When a missing Te atom next to a H interstitial (v_{Te}–Hᵢ) in zincblende cadmium telluride (F4̄3m, cubic) (orthorhombic C_2v center, charge q = -1) is calculated with r²SCAN (remark: the cell may be too small), the ⟨d(H–Cd)⟩ (defect H, 2 neighbors, 64-site cell, 1 k-point) is 1.915 Å and the total spin moment m_spin is 0 μ_B.
We ran r²SCAN+rVV10 on H-terminated 4H-SiC(0001) (one H per top Si) with 9.2 H per nm² replaced by I (0.98 nm² surface cell) (remark: a rebuilt layer, which a real surface needn't reach; on the hexagonally stacked one of this polytype's two terraces) and found that its number of back bonds broken in the simulation cell is 3.